First-principles data

wurtzite ZnO, Va<sub>Zn</sub> defect, charge state 0, S = 1, approximately Cs symmetry
functional: r2SCAN on HSE06 geometries
net spin on all the O atoms: 1.82 electrons
net spin on all the Zn atoms: 0.17 electrons

rutile SnO<sub>2</sub> (space group P4<sub>2</sub>/mnm, No. 136), Va<sub>Sn</sub> defect, -1 charge state, S = 1/2, symmetry close to C1
functional: r2SCAN on HSE06 geometries
remark: the state is in doubt
net spin on all the O atoms: 1.01 electrons
net spin on all the Sn atoms: -0.01 electrons

diamond cubic Si, O<sub>i</sub>–Va<sub>Si</sub> complex, q = +1, S = 1/2, approximately C_2v symmetry
functional: r2SCAN on HSE06 geometries
net spin on all the O atoms: 0.06 electrons
net spin on all the Si atoms: 0.94 electrons

alpha-quartz SiO<sub>2</sub> (space group P3<sub>2</sub>21, No. 154), Zr<sub>Si</sub> defect, -1 charge state, S = 1/2, symmetry close to C2
functional: PBEsol on HSE06 geometries
remark: a lower, rearranged state exists
net spin on all the O atoms: 0.42 electrons
net spin on all the Si atoms: 0.06 electrons
net spin on all the Zr atoms: 0.52 electrons

rutile TiO<sub>2</sub>, Va<sub>Ti</sub> defect, -3 charge state, S = 1/2, symmetry close to C1
functional: PBEsol on HSE06 geometries
remark: this charge is never the stable one
net spin on all the O atoms: 1.09 electrons
net spin on all the Ti atoms: -0.09 electrons

antiferrodistortive SrTiO<sub>3</sub>, Va<sub>Ti</sub>–Va<sub>O</sub> complex, charge: -1 e, spin: 1/2, site: O (coordination 4 Sr + 2 Ti, d<sub>avg</sub> = 2.49 Å), approx. symmetry: C1
functional: PBEsol on HSE06 geometries
remark: this charge is never the stable one; some of the distortion may be the host's own
net spin on all the O atoms: 1.04 electrons
net spin on all the Sr atoms: -0.01 electrons
net spin on all the Ti atoms: -0.03 electrons

monoclinic ZrO2 (space group P21/c), interstitial O, charge +1, spin 1/2, about C1 symmetry
functional: DD-PBE0 on HSE06 geometries
remark: this charge is never the stable one
net spin on all the O atoms: 1.03 electrons
net spin on all the Zr atoms: -0.03 electrons